First-principles data

| formula | space group | case | method | remark | result |
|---|---|---|---|---|---|
| α-Al2O3 | R-3c | Si on Al's site, charge -1, atom: Al with 6 O at 1.99 to 2.05 Å and 1 Si at 2.35 Å, 2.3 Å from the defect | r2SCAN ΔSCF | such values missed their lab check, which had only other elements | Al 2p core-level shift relative to the perfect crystal -0.76 eV; initial-state component of the aluminum 2p XPS chemical shift, referenced to the defect-free host -0.38 eV; final-state contribution to the Al 2p core-level shift relative to the perfect crystal -0.38 eV |
| amorphous indium gallium zinc oxide with an atomic ratio of In:Ga:Zn = 2:1:2 | - | In atom (bonded to 6 O; 2.78 Å from the defect) at an O vacancy holding one H (charge -1; as H on metal; the missing O was bonded to 3 In and 1 Ga; nearest metals Ga at 1.6 Å, In at 2.2 Å, In at 2.4 Å, In at 2.5 Å and Ga at 3.4 Å) | HSE06 on r2SCAN geometries | such values missed their lab check, which had only other elements; a learned potential made the glass; it may ionize in a larger cell; metals trap two of the electrons, and in HSE06 such forms are almost never as stable as charge +1; includes a lasting rearrangement of the glass | QCC C_Q for In-115 -219 MHz |
| reaction Ru(EtCp)* → Ru(cyclo[C(CHCH3)CHCHCHCH])* + H* on Ru(10-11) | - | - | RPBE//rev-vdW-DF2 | this method puts whole depositions too far uphill | energy change of the surface reaction, each species adsorbed on its own 0.15 eV |
| 4H-carborundum | P6₃mc | pair made of a nitrogen interstitial and a carbon self-interstitial, 4H polytype, charge +1, on the Si site with 4 C at 1.89 to 1.90 Å and the C site with 4 Si at 1.88 to 1.90 Å, atom: C with 2 C at 1.34 to 1.42 Å and 1 Si at 1.71 Å, part of the defect | r2SCAN ΔSCF | such values missed their lab check | C 1s BE shift referenced to the mean over C sites in the pristine host 0.80 eV; initial-state term of ΔEB(C 1s) (reference: mean over C sites in the perfect lattice) 0.59 eV; final-state contribution to the C 1s core-level shift relative to the average over C sites in the perfect crystal 0.21 eV |
| amorphous indium gallium zinc oxide with an atomic ratio of In:Ga:Zn = 4:2:3 | - | H atom (of a hydroxyl; nearest O at 0.978 and 2.14 Å; its O has Zn at 2.02 Å (which has 3 O), Zn at 2.06 Å (5 O), In at 2.29 Å (5 O)) at interstitial H (charge -1; as a hydroxyl; nearest metals Zn at 2.3 Å, Zn at 2.3 Å, Zn at 2.5 Å, In at 2.7 Å and In at 3.1 Å) | r²SCAN | such values missed their lab check, which had only other elements; a learned potential made the glass; it may ionize in a larger cell; metals trap two of the electrons, and in HSE06 such forms are almost never as stable as charge +1 | quadrupolar coupling C_Q(²H) 0.259 MHz; quadrupolar asymmetry 0.01 |
| bare TiN(100) | - | inhibitor layer of pyridine (bound by pyridine → C5H4N* + ½ H2), 1.78 nm² cell | rev-vdW-DF2//r2SCAN+rVV10 | r2SCAN+rVV10 missed its lab check on layers' densities and losses; its electronic state is in doubt | coverage-dependent reaction energy per added molecule (0 to 0.6 molecules per nm²) -0.61 eV; coverage-dependent reaction energy per added molecule (0.6 to 1.1 molecules per nm²) -0.69 eV; coverage-dependent reaction energy per added molecule (1.1 to 1.7 molecules per nm²) -0.64 eV; coverage-dependent reaction energy per added molecule (1.7 to 2.2 molecules per nm²) -0.69 eV; coverage-dependent reaction energy per added molecule (2.2 to 2.8 molecules per nm²) -0.64 eV; coverage-dependent reaction energy per added molecule (2.8 to 3.4 molecules per nm²) -0.66 eV |
| amorphous indium gallium zinc oxide with an atomic ratio of In:Ga:Zn = 1:4:1 | - | O atom (bonded to 1 Ga and 3 Zn; 3.55 Å from the defect) at an O vacancy holding one H (charge +1; as H on metal; the missing O was bonded to 3 Ga; nearest metals Ga at 1.8 Å, Ga at 2.0 Å, Ga at 2.2 Å, Ga at 3.1 Å and Zn at 3.1 Å) | r²SCAN | not checked against measurements; a learned potential made the glass; without the cell's charged background, about 0.2 eV higher per unit of positive charge; with the core hole its sign may differ | initial-state O 1s core-level binding energy shift relative to the O average in the defect-free film 0.24 eV; defect-induced initial-state shift in the O 1s binding energy of the same atom 0.20 eV |
| gas-phase reaction MoOCl4 + Si(CH3)(OSiH3)3 → MoO(CH3)Cl3 + SiCl(OSiH3)3 | - | second reactant: a molecular model of a methyl; surface modeled: a low-k organosilicate | PBE0-D3(BJ)//ωB97X-D3(BJ) | not checked against measurements | ΔH of reaction at 298 K 0.5 kJ/mol |